When a Zn atom (bonded to 4 O; 3.50 Å from the defect) at an O vacancy holding one H (charge -1; as H on metal; the missing O was bonded to 2 In and 2 Zn; nearest metals In at 1.6 Å, In at 1.9 Å, In at 2.5 Å, Zn at 2.5 Å and Zn at 2.8 Å) in amorphous In-Ga-Zn-O (In:Ga:Zn = 5:1:6) is calculated with r²SCAN (remark: such values missed their lab check; a learned potential made the glass; it may ionize in a larger cell; metals trap two of the electrons, and in HSE06 such forms are almost never as stable as charge +1; includes a lasting rearrangement of the glass; the sign means little, as η is near 1), the ⁶⁷Zn NQCC (C_Q) is 10.4 MHz and the ηQ is 0.98.
We ran RPBE//rev-vdW-DF2 on SiH2Cl2(a) → SiHCl2(a) + H(a) on the Si-terminated (112) face of the tetragonal polymorph of WSi2 (remark: not checked against measurements) and found that its reaction energy with each species adsorbed separately is -1.22 eV.
We ran HSE06 on r2SCAN geometries on an In atom (bonded to 6 O at 2.12 to 2.33 Å) in melt-quenched amorphous InGaZnO4 (quench rate 270 K/ps) (sample 5, generated by quenching, no defect introduced) (remark: such values missed their lab check, which had only other elements; a learned potential made the glass) and found that its ¹¹⁵In nuclear quadrupole coupling constant (C_Q) is -212 MHz.
When the band of the wag of SiH2 bonded to Ge and Si (one mode per cell) at the reacting site after the step Si2H6(g) → Si2H5* + H* (at neighbouring atoms of two dimers in one row (bare Si and bare Ge)) on clean Si(001)-2×1 (2.4 nm² cell) is calculated with rev-vdW-DF2 (remark: the product may have lower forms), the harmonic normal-mode frequency is 648 cm⁻¹.
When the elementary step Mo(C6H6)(CO)2* + * → Mo(CO)2* + C6H6* on Mo(110) is calculated with harmonic transition-state theory on rev-vdW-DF2 (remark: this method missed its lab check on barriers; a much lower path may exist; DFT didn't follow the whole path), the log10 kf(200 °C) in s⁻¹ is -9.7, the log10 kf(300 °C) in s⁻¹ is -5.7, the log10 kf(400 °C) in s⁻¹ is -2.9 and the log10 of the reverse rate constant in s⁻¹ at 300 °C, per site at unit coverages is -7.5.
When an isolated pair of neutral Se and Cd atoms (lowest electronic state found, classical scattering by the repulsive part of the potential, by centre-of-mass energy) is calculated with scalar-relativistic MP2 (remark: not checked against measurements), the momentum transfer cross-section σmt at a collision energy of 100 eV is 4.54 Å² and the momentum transfer cross-section σmt at a collision energy of 300 eV is 2.96 Å².
We ran r²SCAN on an O atom (bonded to 1 Ga and 2 Zn; 3.22 Å from the defect) at an O vacancy (charge +2; the missing O was bonded to 1 In and 2 Ga; nearest metals Ga at 2.1 Å, In at 2.4 Å, Ga at 2.5 Å, Ga at 3.2 Å and Ga at 3.4 Å) in amorphous In-Ga-Zn-O (In:Ga:Zn = 1:2:1) (remark: not checked against measurements; a learned potential made the glass; without the cell's charged background, about 0.2 eV higher per unit of positive charge; with the core hole its sign may differ) and found that its O 1s BE shift (initial state only) vs. mean O BE of the defect-free film is -0.24 eV and its O 1s binding energy shift without final-state effects, relative to the same atom in the absence of the defect is 0.12 eV.
When an isolated neutral Cu–Xe atom pair (head-on impact, CM-frame energies, lowest electronic state obtained) is calculated with scalar-relativistic r2SCAN (remark: not checked against measurements), the internuclear separation at closest approach for E = 1000 eV is 0.640 Å and the internuclear separation at closest approach for E = 3000 eV is 0.458 Å.
We ran r²SCAN on F at the W(110)/TiN(111) coincidence interface with N-terminated TiN (most favorable segregation site, 1 solute per 0.99 nm², supercell with 14:13 surface cells, rotation angle 0.8°, in-plane strains in TiN of 0.8% and -2.2%) (remark: an idealized interface, with no sites tried inside the TiN) and found that its nearest W neighbor distance of the F solute is 2.07 Å, its nearest N neighbor distance of the F solute is 2.59 Å, its Bader charge of the fluorine solute is -0.75 e and its Voronoi atomic volume of segregated F is 14.1 Å3.
We ran detailed balance with unit sticking on rev-vdW-DF2 on adsorbed SiCl2F2 on the Ni-terminated (100) surface of δ-Ni2Si (axis convention b < a < c) (remark: this method missed its lab check on binding energies) and found that its log10 k_des(200 °C) in s⁻¹ is 9.3, its log10 k_des(300 °C) in s⁻¹ is 10.5 and its log10 k_des(400 °C) in s⁻¹ is 11.3.
We ran rev-vdW-DF2 on r2SCAN+rVV10 geometries on one manganese atom on an unsupported hexagonal BN monolayer with a 21.8° tilt boundary of five- and seven-membered rings, with B-B bonds (remark: not checked against measurements; assumes that the spin changes freely) and found that its penetration barrier from above, relative to the landing site is 1.91 eV and its permeation barrier through the sheet from the lower side, relative to the adsorption site where the atom lands is 1.92 eV.
We ran transition-state theory on ωB97M-V//r2SCAN+rVV10 on the reaction N-H* + RuCpEt(CO)2 → N-RuEt(CO)2* + CpH (RuCpEt(CO)2 = dicarbonyl(cyclopentadienyl)(ethyl)ruthenium) at a full inhibitor layer of acetic acid (bound by AcOH + NH2* → C2H3O2* + NH3; 4.3 per nm²), less one molecule per cell, on amorphous Si3N4 with 4.3 NH2 and 4.3 NH per nm² (1.16 nm² cell, gas at 10 Pa) (remark: not checked against measurements; its edge-sharing tetrahedra may be unusually reactive; one patch of a glass that a learned potential made; the slab has a lower form; with estimated vibrations) and found that its log10 of the net rate per site in s⁻¹ at 150 °C, ignoring competing reactions is -23.3, its log10 of the net rate per site in s⁻¹ at 250 °C, ignoring competing reactions is -19.2 and its log10 of the net rate per site in s⁻¹ at 350 °C, ignoring competing reactions is -16.4.
We ran r2SCAN + Boltzmann transport with a constant relaxation time on Zr5Sn3Si (No. 193) (r²SCAN geometry) (remark: this method missed its lab check on Hall coefficients for a constant mean free path; so anisotropic that a polycrystal's value can lie far from the mean) and found that its 295 K ordinary Hall coeff. (low field, B along a, − for electrons, + for holes) is -2.91 ×10⁻¹⁰ m³/C, its ordinary weak-field Hall coefficient at 295 K with the field along the c axis (negative for electron-like carriers) is -2.12 ×10⁻¹⁰ m³/C and its directionally averaged low-field Hall coefficient R0 at T = 295 K is -2.65 ×10⁻¹⁰ m³/C.
We ran RPA@PBEsol//r2SCAN+rVV10 on AlCl3 on α-cristobalite SiO2 (101) with 4.9 OCH3 per square nanometre (undissociated, 0.61 molecules/nm²) (remark: not checked against measurements; counts from the monomer, though the vapour can be largely dimers; at best metastable, as a reacted form is lower in r2SCAN+rVV10) and found that its adsorption energy, defined as E(adsorbate/surface) − E(surface) − E(free adsorbate) is -1.45 eV.
We ran scalar-relativistic Hartree-Fock on an isolated neutral Cr–As atom pair (head-on impact, CM-frame energies, lowest electronic state obtained) (remark: not checked against measurements) and found that its internuclear separation at closest approach for E = 1 eV is 2.077 Å, its internuclear separation at closest approach for E = 3 eV is 1.881 Å, its internuclear separation at closest approach for E = 10 eV is 1.598 Å, its internuclear separation at closest approach for E = 30 eV is 1.308 Å, its internuclear separation at closest approach for E = 100 eV is 1.027 Å and its internuclear separation at closest approach for E = 300 eV is 0.781 Å.
We ran transition-state theory on ωB97M-V//PBE0-D3(BJ) on the gas-phase reaction B(OMe)3 + HF → BF(OMe)2 + MeOH (remark: not checked against measurements; the barrier from the reactants' complex may be much higher) and found that its log10 of the effective first-order rate constant in s⁻¹ for 100 Pa of coreactant at 200 °C is -4.5, its log10 of the effective first-order rate constant in s⁻¹ for 100 Pa of coreactant at 300 °C is -3.2 and its log10 of the effective first-order rate constant in s⁻¹ for 100 Pa of coreactant at 400 °C is -2.2.
When the reaction Ga(CH3)2* + F* + Al(CH3)3(g) → Ga(CH3)3* + AlF(CH3)2(g) at a top Ga atom (originally bonded to 6 F) on GaF3(01-12) (6-fold coordinated site) (lateral cell area of 2.01 nm²) is calculated with ωB97M-V//r2SCAN+rVV10 (remark: not checked against measurements; a state may be metastable), the reaction energy of the ligand uptake step is -0.36 eV.
We ran ωB97M-V/C-PCM//B3LYP-D4 on the aqueous-phase oxidation of Ga(OH)2(H2O)-PH2 (a model cluster for GaP) with H2O2 at the Ga-P bond (explicit solvation by 3 extra waters, 1 molar etchant, oxidation in more than one elementary step) (remark: this method missed its lab check; probably too high, as this functional overestimates saddles with a long O-O bond; the metal has fewer neighbors than in many solids, so may react far more easily than its film; the metal may hold too few waters; ωB97M-V's barriers on metals are below measured ones) and found that its Gibbs free energy barrier at 25 °C (largest rise from the reactants or any preceding minimum) is 122.6 kJ/mol and its decadic logarithm of the Eyring–Polanyi rate per bond in s⁻¹ at 25 °C with etchant at 1 mol dm⁻³ is -8.7.
We ran HISS on an O vacancy near the interface of amorphous SiO2 on amorphous InGaZnO4 (model 2) (4.4 Å into the amorphous SiO2 from interface 1, at a site bonded to 2 Si) (remark: one site in one model; a metastable level in HSE06; the same calculation in HSE06 missed its lab check) and found that its E(+1/0) − EV, with EV of amorphous InGaZnO4 is 1.98 eV.
When a complex of substitutional P on the C site and H at an interstitial site in 4H-SiC (No. 186) (4H polytype, charge +1, spin 1/2, on the hexagonal site of C, about Cs symmetry, nucleus: Si with 4 C at 1.87 to 1.89 Å, 4.08 Å from the atom with the most spin, mean of 2 alike) is calculated with HSE06 (remark: this charge is never the stable one), the net spin within the atom's Voronoi cell is 0.009 electrons, the PAW-sphere s spin population of the atom is 0.002 electrons and the site-projected net spin of p character (PAW sphere) is 0.005 electrons.
We ran r2SCAN with HSE06 band edges on interstitial C in wurtzite GaN (P63mc) (remark: a lower state may be missing; a charge may not be stable) and found that its most positive stable charge state is 4 e.
We ran HSE06 on Mg on Ge's site in GeSi3 (P-4m2) (an ordered alloy, with the pure elements as reservoirs) (remark: not checked against measurements) and found that its midgap formation energy is 2.77 eV, its energetically most favorable charge state, Fermi level halfway between VBM and CBM is -1 e, its formation energy in the 0 charge state with the Fermi level at the valence band maximum is 2.82 eV, its formation energy in the -1 charge state with the Fermi level at the valence band maximum is 3.23 eV and its formation energy in the -2 charge state with the Fermi level at the valence band maximum is 3.91 eV.
We ran r2SCAN+rVV10 on the reaction O-H* + Ru(chd)(CO)3 → O-Ru(CO)3(chd·H)* (Ru(chd)(CO)3 = tricarbonyl(1,3-cyclohexadiene)ruthenium) on Cu2O(100) with 5.6 bridging OH per nm² (a model of copper's native oxide) (1.43 nm² cell) and found that its Bader partial charge on the reacting O atom in the transition-state structure is -1.08 e, its Bader partial charge on the reacting H atom in the transition-state structure is 0.26 e, its Bader partial charge on the reacting Ru atom in the transition-state structure is 0.95 e and its Bader partial charge on the reacting C atom in the transition-state structure is -0.16 e.
When the gas-phase ion-pair formation e⁻ + GeF4(NH3) → GeF4⁻ + NH3⁺ + e⁻ is calculated with B2GP-PLYP-D3(BJ)//ωB97X-D3(BJ) (remark: not checked against measurements), the thermochemical threshold at 0 K is 9.38 eV.